Relaxed structures from a DFT study of interstitial O near the interface of amorphous HfO2 on amorphous InGa3Zn2O8

They can include metastable forms and reference structures, such as a clean host or a free molecule. Learned potentials proposed many of the starting structures, and made any amorphous part.

A periodic cell (Ga30Hf40In10O161Zn20, charge +2), relaxed in r2SCAN:
261
Lattice="11 0 0 0 11 0 0 0 25.96" pbc="T T T"
O 6.302 8.382 0.019
Ga 0.864 4.835 0.21
O 0.603 1.314 0.371
Ga 1.81 9.345 0.559
O 4.524 5.728 0.738
O 4.291 10.979 0.66
O 0.474 8.096 0.87
O 3.447 8.444 0.909
Zn 4.765 1.887 0.965
O 10.275 5.835 0.97
In 9.727 2.425 1.084
O 7.682 9.951 1.329
Zn 7.267 0.838 1.712
O 1.835 5.512 1.688
O 7.18 5.85 1.702
Zn 7.083 7.95 1.769
In 9.811 9.793 1.817
O 1.071 10.373 1.95
Ga 1.405 1.294 2.108
O 3.158 2.022 2.148
O 6.231 2.602 2.139
Zn 5.71 4.557 2.077
Ga 4.502 9.761 2.084
Ga 0.529 6.78 2.287
O 8.986 7.784 2.33
O 0.589 3.039 2.363
O 9.326 0.837 2.458
Ga 8.901 5.609 2.523
In 3.484 6.747 2.465
O 8.906 3.72 2.553
Zn 2.625 3.826 2.691
O 5.241 8.071 2.848
O 5.793 0.056 2.962
O 1.738 7.869 3.155
O 4.238 4.856 3.368
O 3.381 10.178 3.497
Zn 7.57 2.856 3.631
O 10.592 5.813 3.571
Zn 4.09 1.03 3.669
Ga 1.541 9.678 3.734
Ga 0.145 4.068 3.868
O 10.298 9.628 3.98
O 1.176 0.773 4.052
O 8.167 6.044 4.278
In 10.082 0.781 4.491
In 9.037 7.947 4.491
Ga 6.748 10.652 4.463
O 1.878 4.212 4.578
Ga 5.449 7.878 4.701
O 7.091 8.89 4.705
O 3.466 6.842 4.839
O 8.016 0.976 4.928
O 10.221 2.955 5.009
O 6.637 3.546 5.113
O 3.716 2.076 5.177
Ga 3.457 4.998 5.154
Ga 7.211 5.195 5.55
O 1.615 9.305 5.587
O 5.888 6.438 5.719
O 5.843 0.272 5.946
In 1.913 1.424 5.932
Ga 2.721 7.967 6.062
Zn 5.089 2.917 6.16
O 4.53 8.683 6.29
O 10.807 0.36 6.534
O 9.698 7.914 6.459
Zn 10.975 9.342 6.605
Ga 7.443 1.122 6.753
Ga 10.382 3.394 6.778
O 4.07 4.523 6.849
Ga 4.669 10.389 7.015
O 3.014 0.16 7.301
O 1.031 2.724 7.298
O 10.48 5.14 7.27
O 7.912 5.186 7.279
Zn 5.621 7.241 7.405
O 6.293 2.321 7.587
O 9.048 2.307 7.564
Ga 9.113 6.604 7.613
O 1.993 7.319 7.616
O 8.293 10.752 7.761
Ga 9.916 0.609 8.188
Zn 0.923 5.789 8.222
O 7.388 7.614 8.23
O 5.768 10.314 8.507
O 0.327 9.84 8.606
In 7.678 3.618 8.683
Ga 2.113 10.415 8.737
Ga 4.179 4.681 8.775
Ga 7.496 9.382 8.806
O 4.529 6.683 8.905
Zn 1.733 2.666 9.004
Zn 5.412 1.667 9.189
O 3.745 2.873 9.152
O 10.199 6.896 9.207
O 3.397 9.19 9.211
Ga 2.794 7.396 9.336
O 5.981 4.633 9.584
O 2.357 5.442 9.561
O 1.907 0.772 9.925
O 9.879 1.02 10.021
Ga 10.726 8.68 9.976
O 7.121 2.065 10.116
O 8.951 9.329 10.104
In 6.32 6.65 10.181
Ga 4.88 9.886 10.183
O 8.856 4.166 10.449
O 1.376 7.871 10.549
O 6.418 8.848 10.47
O 4.767 0.645 10.665
Ga 9.551 5.882 10.677
O 1.154 3.134 10.768
Ga 8.286 0.936 11.004
Zn 0.454 0.427 11.107
In 3.265 1.98 11.188
O 8.137 6.872 11.188
Ga 1.854 4.819 11.391
Zn 7.242 3.495 11.58
O 3.555 4.031 11.658
O 10.988 5.339 11.672
Ga 7.962 8.831 11.666
O 3.943 9.256 11.771
O 0.088 9.596 11.831
O 5.142 6.723 11.942
In 10.283 3.139 12.011
O 7.696 10.684 12.21
O 8.363 2.102 12.494
Ga 4.717 5.071 12.526
Ga 1.19 8.064 12.455
O 0.027 1.292 12.804
O 2.138 6.346 12.8
O 4.791 9.469 12.823
O 2.877 0.957 12.959
O 6.233 4.152 12.98
O 1.316 3.749 13.321
O 10.662 7.441 13.422
Zn 5.923 7.804 13.356
O 7.732 8.271 13.393
Zn 10.418 10.403 13.468
O 9.725 4.201 13.792
Zn 3.299 10.286 13.806
Hf 0.264 5.533 13.854
O 2.167 8.652 14.025
Hf 7.437 0.803 14.096
Hf 1.58 1.978 14.097
O 4.297 5.267 14.374
Zn 9.042 7.511 14.598
O 5.755 2.029 14.702
Hf 3.171 6.939 14.722
O 8.96 10.68 14.73
Hf 5.727 4.019 15.049
O 4.979 7.919 15
O 0.586 10.795 15.043
O 8.493 2.136 15.327
O 6.136 10.613 15.283
O 1.67 5.692 15.356
O 3.054 2.463 15.5
O 7.32 5.067 15.581
O 10.08 5.954 15.598
O 0.426 2.201 15.748
O 3.306 10.581 15.691
Hf 9.126 4.095 15.788
Hf 9.974 0.853 16.103
Hf 4.62 1.023 16.137
O 7.973 7.918 16.163
Hf 1.514 9.471 16.262
Hf 6.2 8.905 16.488
O 2.704 7.714 16.599
O 10.982 8.079 16.713
O 5.407 3.927 17.03
O 10.956 4.117 17.047
Hf 0.682 6.178 17.089
Hf 1.842 2.988 17.161
O 5.474 7.181 17.525
O 10.23 10.375 17.484
O 5.952 1.201 17.631
O 8.439 4.27 17.704
Hf 6.855 5.621 17.805
Hf 9.156 8.499 17.767
O 9.519 1.817 17.877
O 3.5 1.878 17.907
O 7.543 9.742 17.91
O 2.185 4.832 18.009
O 4.989 9.692 18.012
O 2.145 10.054 17.988
Hf 3.68 8.091 18.458
O 1.046 1.77 18.555
O 8.238 6.854 18.678
Hf 5.282 2.846 18.819
Hf 10.049 3.643 18.897
O 10.748 5.763 18.907
O 1.661 7.507 19.002
Hf 10.086 0.415 19.255
Hf 6.421 10.95 19.26
Hf 2.677 0.515 19.356
O 6.075 4.773 19.418
O 10.147 8.45 19.561
O 3.852 6.462 19.677
O 6.925 2.093 19.807
Hf 1.783 5.616 19.933
O 4.634 0.94 20.014
O 3.261 9.414 20.13
O 8.382 10.806 20.14
O 0.774 10.804 20.217
O 0.725 3.898 20.317
O 8.847 4.527 20.253
O 4.184 3.449 20.438
O 9.853 2.085 20.455
Hf 9.471 6.497 20.456
Hf 0.984 8.779 20.537
O 6.156 9.76 20.967
O 2.358 1.625 21.143
Hf 4.753 5.323 21.187
Hf 7.632 3.25 21.294
O 0.417 6.785 21.277
O 8.061 7.684 21.319
Hf 0.544 2.293 21.543
O 2.674 5.597 21.749
Hf 8.125 9.627 21.821
Hf 4.381 9.046 21.882
Hf 4.206 2.014 22.012
O 6.648 4.893 21.984
O 5.307 7.178 22.025
O 10.285 9.457 21.959
O 2.283 8.436 22.179
O 6.225 2.143 22.507
O 9.148 5.705 22.463
O 4.213 10.965 22.528
O 4.244 3.977 22.907
Hf 7.246 6.667 22.943
O 8.705 2.808 22.952
O 0.471 3.483 23.134
Hf 1.627 6.758 23.091
O 0.431 0.933 23.235
O 7.22 8.695 23.507
O 8.676 10.767 23.501
Hf 10.678 10.147 23.763
Hf 9.651 4.384 23.889
O 3.166 1.72 24.032
O 0.334 8.194 23.998
O 4.293 8.921 24.028
Hf 7.098 2.185 24.398
O 3.107 6.355 24.417
O 0.314 5.785 24.535
O 5.8 5.955 24.469
Hf 3.913 10.859 24.56
O 6.065 0.306 24.678
Hf 1.262 2.181 24.668
O 8.487 6.532 24.731
Hf 4.134 4.473 24.796
O 1.913 10.282 24.957
O 8.037 3.894 25.09
Hf 7.498 9.959 25.137
O 5.427 2.998 25.4
Hf 10.182 7.344 25.41
Hf 4.635 7.444 25.355
O 10.671 3.492 25.534
O 2.327 3.817 25.491
O 9.588 9.407 25.516
Zn 7.193 5.454 25.805
O 8.184 1.242 25.906

A periodic cell (Ga30Hf40In10O161Zn20, charge +2), relaxed in r2SCAN:
261
Lattice="11 0 0 0 11 0 0 0 25.96" pbc="T T T"
O 6.298 8.383 0.016
Ga 0.857 4.838 0.201
O 0.603 1.321 0.375
Ga 1.808 9.344 0.544
O 4.524 5.728 0.727
O 4.293 10.976 0.658
O 0.477 8.087 0.857
O 3.444 8.44 0.898
Zn 4.756 1.883 0.968
O 10.268 5.833 0.966
In 9.724 2.417 1.085
O 7.669 9.946 1.333
Zn 7.255 0.829 1.719
O 1.836 5.505 1.676
O 7.181 5.848 1.701
Zn 7.084 7.944 1.766
In 9.81 9.784 1.807
O 1.067 10.367 1.932
Ga 1.405 1.289 2.115
O 6.225 2.589 2.143
Zn 5.719 4.55 2.072
Ga 4.508 9.752 2.077
O 3.159 2.019 2.164
Ga 0.525 6.765 2.277
O 8.984 7.778 2.321
O 9.325 0.821 2.45
O 0.59 3.031 2.379
In 3.484 6.747 2.447
O 8.88 3.697 2.544
Ga 8.902 5.583 2.518
Zn 2.63 3.829 2.69
O 5.248 8.061 2.836
O 5.791 0.044 2.98
O 1.732 7.847 3.151
O 4.254 4.866 3.361
O 3.374 10.15 3.477
Zn 7.568 2.819 3.64
O 10.592 5.793 3.562
Zn 4.067 1 3.681
Ga 1.53 9.656 3.715
Ga 0.177 4.062 3.894
O 1.183 0.741 4.05
O 10.32 9.601 3.958
O 8.177 6.017 4.277
In 10.092 0.759 4.476
In 9.061 7.921 4.483
Ga 6.751 10.616 4.475
O 1.911 4.262 4.561
Ga 5.462 7.839 4.69
O 7.105 8.851 4.692
O 3.499 6.879 4.841
O 8.027 0.946 4.92
O 10.24 2.927 5.001
O 6.634 3.497 5.131
Ga 3.494 5.027 5.149
O 3.691 1.959 5.243
Ga 7.23 5.148 5.544
O 1.659 9.328 5.579
O 5.888 6.374 5.687
O 5.885 0.212 5.987
In 1.921 1.205 6.001
Ga 2.779 8.007 6.085
Zn 5.068 2.858 6.167
O 4.595 8.661 6.33
O 9.748 7.871 6.444
O 10.821 0.282 6.509
Zn 0.044 9.272 6.646
Ga 7.471 1.091 6.756
Ga 10.434 3.342 6.772
O 4.078 4.485 6.828
Ga 4.767 10.337 7.123
O 10.564 5.1 7.192
O 1.035 2.584 7.32
O 7.962 5.139 7.265
O 3.08 0.03 7.389
Zn 5.661 7.194 7.375
O 9.066 2.27 7.541
O 6.294 2.274 7.597
Ga 9.161 6.552 7.582
O 2.053 7.374 7.651
O 8.32 10.722 7.767
Ga 9.955 0.58 8.148
Zn 0.98 5.8 8.169
O 7.404 7.586 8.196
O 0.455 9.774 8.604
O 5.804 10.351 8.643
In 7.686 3.571 8.674
Ga 4.208 4.629 8.752
Ga 7.494 9.357 8.812
O 4.555 6.618 8.851
Ga 2.238 10.332 8.878
Zn 1.76 2.607 9.02
Zn 5.439 1.531 9.183
O 3.777 2.832 9.152
O 10.277 6.779 9.155
Ga 2.865 7.365 9.384
O 2.39 5.426 9.54
O 3.502 9.138 9.491
O 6.01 4.579 9.56
Ga 10.807 8.601 9.921
O 1.952 0.746 9.969
O 9.975 0.964 9.964
O 9.033 9.129 9.992
O 7.132 2.032 10.116
In 6.328 6.593 10.118
O 8.92 4.035 10.431
O 6.497 8.777 10.486
Ga 9.638 5.739 10.599
O 1.39 7.803 10.576
Ga 4.918 9.846 10.591
O 4.753 0.667 10.709
O 1.238 3.123 10.795
Ga 8.409 1.028 10.932
Zn 0.506 0.358 11.124
O 8.183 6.668 11.101
In 3.279 2.021 11.231
Ga 1.9 4.846 11.361
Zn 7.295 3.478 11.624
Ga 8.116 8.526 11.551
O 3.581 4.065 11.694
O 0.031 5.271 11.675
O 0.059 9.56 11.83
O 5.17 6.696 11.861
O 8.13 10.478 11.942
In 10.362 3.115 12.107
O 4.406 9.303 12.29
O 8.394 2.041 12.504
Ga 4.787 5.085 12.538
Ga 1.132 8.054 12.475
O 6.859 10.777 12.595
O 0.034 1.236 12.792
O 2.111 6.328 12.809
O 2.911 0.962 12.975
O 6.252 4.097 13.03
Zn 5.743 8.156 13.11
O 7.658 8.141 13.278
O 1.239 3.641 13.429
O 10.583 7.388 13.364
Zn 10.252 10.425 13.425
Zn 3.487 10.214 13.617
O 9.675 4.248 13.802
Hf 0.275 5.514 13.867
O 2.096 8.654 14.029
Hf 7.292 0.946 14.235
Hf 1.576 1.845 14.174
O 4.294 5.317 14.361
Zn 8.957 7.475 14.545
Hf 3.178 6.996 14.696
O 8.836 10.767 14.738
O 5.654 2.108 14.836
O 4.936 8.042 14.891
O 0.452 10.792 15.013
Hf 5.679 4.098 15.113
O 8.472 2.25 15.396
O 1.663 5.739 15.364
O 6.038 10.69 15.36
O 3.02 2.492 15.543
O 3.21 10.651 15.479
O 7.27 5.163 15.63
O 10.064 6.024 15.595
O 0.44 2.132 15.845
Hf 9.077 4.189 15.807
Hf 9.898 0.883 16.121
O 7.963 8.004 16.11
Hf 4.524 1.017 16.19
Hf 1.518 9.508 16.151
Hf 6.143 8.908 16.433
O 2.709 7.755 16.582
O 10.976 8.152 16.714
O 10.921 4.156 17.013
O 5.364 4.019 17.087
Hf 0.669 6.251 17.078
Hf 1.803 3.024 17.182
O 5.451 7.229 17.532
O 10.085 10.425 17.517
O 5.918 1.255 17.653
O 8.405 4.313 17.727
Hf 6.812 5.662 17.842
Hf 9.113 8.542 17.751
O 3.458 1.909 17.934
O 9.485 1.864 17.909
O 7.449 9.723 17.928
O 4.889 9.767 17.909
O 2.105 10.189 17.873
O 2.151 4.874 18.014
Hf 3.661 8.122 18.433
O 0.999 1.86 18.633
O 8.213 6.893 18.67
Hf 5.251 2.878 18.839
Hf 10.031 3.677 18.891
O 10.729 5.795 18.89
O 1.639 7.547 18.974
Hf 6.384 10.977 19.243
Hf 10.047 0.465 19.274
Hf 2.634 0.537 19.355
O 6.045 4.809 19.462
O 10.121 8.464 19.551
O 3.826 6.5 19.688
O 6.892 2.121 19.826
Hf 1.763 5.653 19.923
O 4.599 0.96 20.022
O 3.218 9.451 20.09
O 8.34 10.834 20.136
O 8.818 4.561 20.246
O 0.748 10.814 20.195
O 0.687 3.959 20.345
O 4.142 3.471 20.445
Hf 9.454 6.525 20.438
O 9.803 2.131 20.49
Hf 0.949 8.798 20.522
O 6.12 9.761 20.945
O 2.329 1.641 21.163
Hf 4.736 5.341 21.194
Hf 7.633 3.263 21.3
O 0.4 6.814 21.267
O 8.041 7.699 21.316
Hf 0.523 2.341 21.54
O 2.655 5.614 21.75
Hf 8.09 9.642 21.81
Hf 4.348 9.056 21.863
O 10.252 9.481 21.945
Hf 4.185 2.023 22.007
O 6.634 4.902 22
O 5.291 7.194 22.028
O 2.268 8.45 22.16
O 6.208 2.159 22.514
O 9.139 5.712 22.455
O 4.192 10.97 22.52
O 4.227 3.991 22.909
Hf 7.235 6.673 22.937
O 8.686 2.823 22.974
O 0.455 3.502 23.147
Hf 1.612 6.773 23.084
O 0.405 0.949 23.233
O 7.213 8.702 23.509
O 8.651 10.781 23.496
Hf 10.649 10.164 23.748
Hf 9.629 4.402 23.905
O 3.156 1.726 24.032
O 0.309 8.208 23.981
O 4.284 8.928 24.013
Hf 7.084 2.192 24.4
O 3.092 6.367 24.414
O 0.307 5.798 24.535
O 5.792 5.965 24.463
Hf 3.904 10.867 24.553
O 6.05 0.311 24.67
Hf 1.249 2.183 24.663
O 8.486 6.514 24.724
Hf 4.12 4.479 24.802
O 1.908 10.287 24.948
O 8.025 3.892 25.115
Hf 7.483 9.969 25.135
Hf 4.628 7.454 25.337
O 5.411 3.003 25.406
Hf 10.174 7.353 25.404
O 10.66 3.495 25.537
O 2.317 3.819 25.487
O 9.574 9.414 25.513
Zn 7.173 5.458 25.802
O 8.166 1.23 25.909

A periodic cell (Ga30Hf40In10O161Zn20, charge +1, net moment 1 μB), relaxed in r2SCAN:
261
Lattice="11 0 0 0 11 0 0 0 25.96" pbc="T T T"
O 6.284 8.392 0.005
Ga 0.864 4.842 0.199
O 0.619 1.323 0.37
Ga 1.809 9.357 0.554
O 4.513 5.737 0.735
O 4.28 10.985 0.66
O 0.505 8.078 0.838
O 3.445 8.455 0.912
Zn 4.772 1.887 0.972
O 10.273 5.836 0.953
In 9.73 2.436 1.083
O 7.702 9.958 1.318
Zn 7.284 0.849 1.709
O 1.827 5.513 1.685
O 7.175 5.859 1.706
Zn 7.076 7.968 1.777
In 9.792 9.808 1.821
O 1.05 10.37 1.947
Ga 1.404 1.295 2.112
O 6.219 2.619 2.139
Zn 5.702 4.57 2.073
Ga 4.496 9.77 2.09
O 3.155 2.026 2.156
Ga 0.509 6.785 2.275
O 9.023 7.782 2.334
O 0.59 3.039 2.363
O 9.34 0.859 2.465
Ga 8.893 5.62 2.519
In 3.468 6.758 2.46
O 8.914 3.73 2.557
Zn 2.621 3.833 2.689
O 5.226 8.074 2.858
O 5.777 0.055 2.968
O 1.719 7.865 3.156
O 4.227 4.882 3.372
O 3.36 10.18 3.492
Zn 7.554 2.878 3.613
O 10.588 5.811 3.566
Zn 4.083 1.031 3.674
Ga 1.525 9.673 3.735
Ga 0.138 4.071 3.859
O 10.297 9.646 3.996
O 1.173 0.776 4.055
O 8.164 6.055 4.281
In 10.079 0.8 4.492
In 9.041 7.954 4.483
Ga 6.744 10.655 4.458
O 1.872 4.218 4.577
Ga 5.441 7.883 4.708
O 7.088 8.893 4.703
O 8.012 0.979 4.93
O 3.457 6.865 4.866
O 10.225 2.968 5.02
O 6.628 3.56 5.106
O 3.719 2.063 5.196
Ga 3.441 5.017 5.152
Ga 7.208 5.204 5.55
O 1.608 9.305 5.593
O 5.889 6.449 5.732
In 1.914 1.41 5.937
O 5.85 0.264 5.955
Ga 2.725 7.988 6.099
Zn 5.085 2.934 6.163
O 4.537 8.697 6.314
O 10.81 0.364 6.541
O 9.697 7.917 6.458
Zn 10.965 9.353 6.605
Ga 7.437 1.126 6.75
Ga 10.404 3.415 6.785
O 4.06 4.541 6.848
Ga 4.682 10.402 7.041
O 3.011 0.138 7.31
O 1.04 2.719 7.299
O 7.932 5.186 7.273
O 10.516 5.159 7.288
Zn 5.609 7.255 7.414
O 6.3 2.329 7.581
O 9.067 2.323 7.566
Ga 9.123 6.602 7.607
O 2.027 7.383 7.684
O 8.293 10.76 7.758
Ga 9.911 0.629 8.185
O 7.383 7.625 8.237
Zn 0.935 5.86 8.254
O 5.77 10.332 8.541
O 0.322 9.833 8.618
In 7.686 3.617 8.681
Ga 2.109 10.403 8.747
Ga 4.172 4.695 8.77
Ga 7.479 9.397 8.808
O 4.54 6.702 8.93
Zn 1.743 2.668 9.002
Zn 5.411 1.711 9.209
O 3.738 2.889 9.152
O 10.175 6.903 9.211
O 3.408 9.239 9.32
Ga 2.832 7.434 9.428
O 5.977 4.631 9.555
O 2.377 5.462 9.587
O 1.906 0.769 9.925
O 9.882 1.011 10.022
Ga 10.689 8.684 9.983
O 7.152 2.074 10.111
O 8.916 9.358 10.117
In 6.355 6.635 10.156
Ga 4.897 9.949 10.252
O 8.848 4.177 10.451
O 1.304 7.821 10.545
O 6.381 8.827 10.494
O 4.804 0.696 10.724
Ga 9.558 5.878 10.695
O 1.165 3.126 10.771
Ga 8.282 0.922 11
Zn 0.45 0.399 11.094
In 3.247 1.965 11.201
O 8.155 6.889 11.191
Ga 1.858 4.814 11.382
Zn 7.294 3.477 11.595
O 3.542 4.002 11.677
O 10.984 5.295 11.68
Ga 7.928 8.838 11.677
O 3.542 8.164 11.791
O 0.076 9.572 11.832
In 10.314 3.11 12.037
O 5.342 6.578 12.006
O 4.136 9.341 12.019
O 7.61 10.692 12.201
O 8.411 2.069 12.498
Ga 4.755 4.965 12.537
Ga 1.181 8.012 12.452
O 0.046 1.248 12.796
O 2.104 6.258 12.812
O 2.896 0.895 12.954
O 6.24 4.019 13.014
O 1.284 3.66 13.361
O 10.674 7.387 13.413
O 7.795 8.289 13.413
Zn 6.119 7.51 13.481
Zn 10.415 10.392 13.462
Zn 3.405 10.166 13.685
O 9.703 4.19 13.799
Hf 0.277 5.479 13.868
O 2.122 8.623 14.042
Hf 7.432 0.801 14.095
Hf 1.594 1.88 14.125
O 4.324 5.247 14.373
Zn 9.117 7.539 14.626
O 5.744 1.992 14.747
Hf 3.18 6.923 14.688
O 8.96 10.684 14.717
O 4.949 7.971 14.879
O 0.578 10.796 15.038
Hf 5.715 3.978 15.087
O 8.485 2.136 15.339
O 6.146 10.592 15.257
O 1.685 5.67 15.363
O 3.068 2.422 15.506
O 7.3 5.063 15.575
O 10.09 5.942 15.607
O 3.33 10.531 15.557
O 0.437 2.172 15.772
Hf 9.113 4.099 15.794
Hf 9.961 0.853 16.111
Hf 4.616 0.96 16.145
O 7.971 7.904 16.15
Hf 1.552 9.449 16.193
Hf 6.184 8.881 16.453
O 2.735 7.695 16.574
O 10.987 8.092 16.687
O 10.957 4.109 17.043
O 5.398 3.941 17.058
Hf 0.686 6.181 17.084
Hf 1.843 2.981 17.161
O 5.477 7.183 17.513
O 10.154 10.377 17.491
O 5.966 1.202 17.625
O 8.432 4.275 17.706
Hf 6.844 5.623 17.82
Hf 9.14 8.496 17.762
O 9.52 1.826 17.881
O 3.505 1.862 17.902
O 4.947 9.719 17.922
O 7.5 9.704 17.905
O 2.149 10.099 17.908
O 2.184 4.826 18.007
Hf 3.688 8.077 18.437
O 1.048 1.78 18.565
O 8.23 6.852 18.683
Hf 5.281 2.834 18.825
Hf 10.054 3.645 18.896
O 10.746 5.765 18.897
O 1.661 7.511 18.969
Hf 6.423 10.949 19.245
Hf 10.085 0.418 19.257
Hf 2.681 0.501 19.341
O 6.079 4.767 19.434
O 10.144 8.438 19.546
O 3.846 6.456 19.669
O 6.928 2.09 19.805
Hf 1.786 5.623 19.925
O 4.638 0.932 20.002
O 3.263 9.416 20.091
O 8.376 10.801 20.121
O 0.783 10.784 20.186
O 0.727 3.905 20.312
O 8.851 4.525 20.254
O 4.184 3.442 20.439
O 9.863 2.083 20.458
Hf 9.466 6.496 20.452
Hf 0.977 8.769 20.52
O 6.148 9.75 20.942
O 2.362 1.614 21.135
Hf 4.745 5.323 21.19
Hf 7.621 3.256 21.295
O 0.416 6.787 21.262
O 8.06 7.686 21.315
Hf 0.556 2.301 21.537
O 2.663 5.59 21.745
Hf 8.115 9.628 21.817
Hf 4.373 9.044 21.871
O 10.278 9.467 21.936
Hf 4.209 2.013 22.015
O 6.643 4.899 21.989
O 5.299 7.18 22.016
O 2.287 8.433 22.15
O 6.227 2.14 22.502
O 9.146 5.714 22.464
O 4.221 10.963 22.521
O 8.707 2.813 22.942
O 4.244 3.976 22.906
Hf 7.242 6.676 22.947
O 0.478 3.486 23.128
Hf 1.631 6.756 23.083
O 0.431 0.938 23.227
O 7.206 8.705 23.492
O 8.675 10.764 23.491
Hf 10.671 10.152 23.746
Hf 9.654 4.386 23.879
O 3.17 1.717 24.022
O 0.331 8.199 23.969
O 4.278 8.92 24.015
Hf 7.105 2.197 24.404
O 3.104 6.357 24.406
O 0.315 5.788 24.52
O 5.795 5.963 24.466
Hf 3.921 10.858 24.558
O 6.068 0.31 24.686
Hf 1.267 2.181 24.665
O 8.48 6.565 24.729
Hf 4.14 4.48 24.793
O 1.917 10.29 24.95
O 8.03 3.925 25.064
Hf 7.498 9.959 25.15
O 5.426 3.002 25.4
Hf 10.189 7.355 25.396
Hf 4.634 7.455 25.358
O 10.672 3.495 25.525
O 2.329 3.821 25.482
O 9.601 9.413 25.503
Zn 7.199 5.48 25.808
O 8.206 1.276 25.885
